reaction PtOBr(g) → PtBr(g) + O(g) by B2GP-PLYP-D3(BJ)//ωB97X-D3(BJ) (remark: not checked against measurements; a ground state's spin is unsure) -> 0 K bond dissociation energy 3.82 eV
4H-CSi [#186], Sc_C, 4H, C(h) site, q = +1, Sc off-site in an interstitial-vacancy-like geometry by PBEsol (remark: from a small supercell, whose images affect the defect strongly) -> interatomic distance between Sc and the 3rd through 4th nearest of the carbon atoms neighboring it or its unrelaxed position 2.43 angstrom, Sc–C bond-stretching force constant (3rd to 4th closest C atoms among the neighbours of Sc and of its original site) 2.4 eV/Å², distance r(Sc–Si) to the 4th–5th closest Si (counting the neighbours of Sc and those of its starting position) 2.44 angstrom, Sc–Si bond-stretching force constant (4th to 5th closest Si atoms among the neighbours of Sc and of its original site) 8.5 eV/Å², distance r(Sc–Si) to the 6th nearest Si (counting atoms neighbouring Sc or its site before relaxation) 3.06 angstrom, radial force constant for the 6th shortest Sc–Si contact (counting Si atoms neighbouring Sc or its unrelaxed site) 0.0 eV/Å²
amorphous InGaZnO4, Ga atom (bonded to 4 O at 1.82 to 1.86 Å), defect-free, quenched sample 4 by HSE06 on r²SCAN geometries (remark: such values missed their lab check; a learned potential made the glass) -> ⁷¹Ga C_Q -12.4 MHz
bare Cu(111), (cyclopentadienyl)tris(dimethylamido)hafnium adsorbed on a full inhibitor layer of trichloro(propyl)silane (bound by Si(nPr)Cl3 → SiC3H7Cl2* + Cl*; 2.0 per nm²), 1.48 nm² cell by r²SCAN+rVV10 (remark: not checked against measurements) -> energy of molecular adsorption, with negative values meaning bound -0.85 eV
Si3N4 [P63/m], β-Si3N4-type structure, in uniaxial strain normal to (0001), lateral lattice held by HSE06 on r²SCAN geometries (remark: on a coarse k-mesh that may miss the band edges) -> band gap at the r2SCAN maximum stress 2.29 eV
gas-phase dissociation HfCl3(OEt)⁻ → HfCl2(OEt) + Cl⁻ by ωB97M-V//ωB97X-D3(BJ) (remark: not checked against measurements) -> 0 K dissociation energy 2.34 eV
aminated m-HfO2(001) surface with bridging NH2 and bridging OH coverages of 3.8 and 3.8 nm⁻², respectively, reacted SiMe3Cl (split into C3H9Si (on N) and Cl (on Hf)), surface coverage 0.95 nm⁻² by r²SCAN on r²SCAN+rVV10 geometries (remark: the surface is metastable, as it has a lower form; other products may be lower) -> adsorbate-induced vacuum level shift relative to the adsorbate-free surface 0.14 eV
O at the Ir(111)/bilayer graphene coincidence interface, one solute atom per 0.83 nm², matched at 13:16 surface cells, rotated by 13.9°, graphene strained by -0.5% and -0.5% by r²SCAN+rVV10 (remark: not checked against measurements; an idealized interface, with no sites tried inside the graphene) -> free-surface segregation energy from a substitutional site in bulk Ir (negative if bound) (solute on the graphene fracture surface) -0.82 eV
amorphous In-Ga-Zn oxide (In:Ga:Zn = 5:1:6), Zn atom (bonded to 4 O; 2.95 Å from the defect) at interstitial H (charge -1; as a hydroxyl; nearest metals Zn at 2.3 Å, Zn at 2.4 Å, Zn at 2.8 Å, Zn at 2.8 Å and In at 2.8 Å) by r2SCAN (remark: not checked against measurements; a learned potential made the glass; it may ionize in a larger cell; metals trap two of the electrons, and in HSE06 such forms are almost never as stable as charge +1; includes a lasting rearrangement of the glass; without the cell's charged background, about 0.2 eV higher per unit of positive charge; with the core hole its sign may differ) -> initial-state contribution to the Zn 1s binding energy shift from the average over Zn atoms in the defect-free film -0.28 eV, initial-state Zn 1s core-level binding energy shift relative to the same atom in the defect-free structure -0.05 eV
Pca21-phase ZrO2 doped with 12.5% La and 6.25% Ge (cation-site basis) and containing 3.12% compensating O vacancies (O-site basis), zero pressure, one Zr26La4Ge2O62 SQS by r2SCAN (remark: not checked against measurements; the polar phase is strongly distorted; a more distorted form of the stress-free polar phase is lower) -> calculated energy band gap (counting any defect levels) 3.91 eV
interstitial B inside the layer in free-standing monolayer 2H-MoS2 by rev-vdW-DF2 (remark: the same atoms are lower as another defect; not checked against measurements) -> neutral-defect formation energy with μ_B from α-B 3.59 eV
wurtzite ZnO [P63mc], Cu on Zn's site next to F on O's site, charge +1, spin 1/2, about Cs symmetry, nucleus: Cu with 3 O at 1.87 to 1.90 Å, part of the defect and with the most spin by r²SCAN on HSE06 geometries (remark: not checked against measurements) -> ⁶³Cu NQCC (eQV_zz/h) 44.8 MHz
antipolar ZrO2 (orthorhombic, Pbca, No. 61) with cation-site occupancies of 6.25% La and 3.12% Ce and a compensating O-site vacancy fraction of 1.56%, zero pressure, one Zr29La2CeO63 SQS by HSE06 on r²SCAN+rVV10 geometries (remark: not checked against measurements) -> calculated energy band gap (counting any defect levels) 4.02 eV
fluorine-covered α-cristobalite SiO2(101) at 4.9 F atoms/nm², etch step (*O)3SiF + HF(g) → (*O)2SiF2 + *OH (HF breaking the Si-O back bond), cell area 1.63 nm² by HSE06-D3(BJ)//r²SCAN+rVV10 with a CCSD(T) cluster correction (remark: not checked against measurements) -> pre-reaction adsorption energy (negative = favorable) -0.16 eV, ΔE_rxn from isolated reactants to product 0.20 eV
post-reactive complex in the gas-phase abstraction reaction of TiCl4 with SiH3 to give TiCl3 and SiH3Cl, calculated as a doublet by PW6B95-D3(BJ)//ωB97X-D3(BJ) (remark: not checked against measurements) -> ΔH_298 with respect to the isolated reactants -134.6 kJ/mol
perovskite SrTiO3 with 1 Ti replaced by Zr in a supercell of 4 formula units, (111) layer, -2% equibiaxial strain, P1 space group, pc axes a ≤ b ≤ c by LDA (remark: the same calculation in PBEsol on the r2SCAN+rVV10 structure missed its lab check; for one orientation of the dopants) -> high-frequency dielectric constant along a 5.79, ε^∞_bb 5.80, clamped-ion dielectric constant in the c direction 5.71
wurtzite Al0.75Sc0.25N doped with Zn on 18.8% of cation sites and charge-compensated by vacancies on 6.25% of the N sites, zero pressure, one Al27Sc12Zn9N45 SQS by r²SCAN+rVV10 -> cell volume normalized per cation site 23.42 Å³, lattice constant ratio (c/a) 1.546, mean wurtzite internal parameter u 0.4009
reactant complex (RC) of the protolysis IrF6(g) + HI(g) → IrF5I(g) + HF(g), 2S + 1 = 4 by ωB97M-V//ωB97X-D3(BJ) (remark: not checked against measurements; strong spin-orbit coupling is left out) -> ΔH_298 with respect to the isolated reactants -14.8 kJ/mol
gas-phase dissociative ionization e⁻ + BCl3(NCMe) → BCl3⁺ + MeCN + 2 e⁻, NCMe: acetonitrile by PBE0-D3(BJ)//ωB97X-D3(BJ) (remark: not checked against measurements) -> thermodynamic threshold (T = 0 K) 11.63 eV
polar Pca2_1 Hf0.5Zr0.5O2(111) slab between the (0001) faces of two ruthenium electrodes shorted together, 6 cation planes thick, ordered alloy, hcp Ru strained to fit the film, abrupt single-domain model, polarization counted from cubic fluorite, with Si in place of all the outermost cations at its top interface, polarized toward the top interface by PBEsol with a finer k-mesh on r²SCAN+rVV10 geometries (remark: the same calculation in HSE06 missed its lab check; the film became distorted at an interface) -> Φ_n (P pointing away from the interface) 1.59 eV, electron injection barrier at the electrode to which the polarization points 2.00 eV, Φ_p (P pointing away from the interface) 2.31 eV, hole Schottky barrier height with polarization pointing toward the interface 1.91 eV
gas-phase reaction NH3 + cyclo[OSiH2OSiH2OSiH2] → NH2SiH2OSiH2OSiH2OH, second reactant: a molecular model of a siloxane ring of three Si; surface modeled: silica by r²SCAN-D4//ωB97X-D3(BJ) (remark: not checked against measurements) -> H(TS) − H(separated reactants) at 298 K on the singlet (S = 0) surface 103.1 kJ/mol
cubic diamond (C), C_i–H_i pair, charge +1, Cs symmetry, local vibrational mode: the 6th highest of 6 found about its light atoms, an asymmetric C-C-C stretch by r2SCAN -> harmonic vibrational wavenumber 1426 cm^-1, harmonic frequency with ¹³C substituted for ¹²C at the defect C atom 1410 cm^-1, harmonic frequency with one ¹²C atom 1.44 Å from the defect's C replaced by ¹³C 1406 cm^-1
OH-terminated amorphous Al2O3 (7.2 OH nm⁻²), reaction Mo(CO)6 → Mo(CO)5* + CO at a full inhibitor layer of (dimethylamino)trimethylsilane (bound by SiMe3(NMe2) + H* → SiC3H9* + C2H7N; 2.7 per nm²), surface cell area 1.11 nm², p = 10 Pa by transition-state theory on ωB97M-V//r²SCAN+rVV10 (remark: not checked against measurements; from a constrained structure, not a true saddle; one patch of a glass that a learned potential made; the separated products may be too high; the slab has a lower form; with estimated vibrations) -> log10 of the net turnover frequency in s⁻¹ at 150 °C, neglecting competing reactions -16.0, log10 of the net turnover frequency in s⁻¹ at 250 °C, neglecting competing reactions -13.0, log10 of the net turnover frequency in s⁻¹ at 350 °C, neglecting competing reactions -11.0
clean GaN(10-10), band of the Ga-O stretch of OH bonded to Ga (one mode per cell) at the reacting site after the step H2O(g) → OH* + H* (at two bonded surface atoms (bare Ga and bare N)), 1.3 nm² surface cell by PBEsol (remark: the product may have lower forms) -> d_avg of the bonds involved in the stretching mode 1.803 angstrom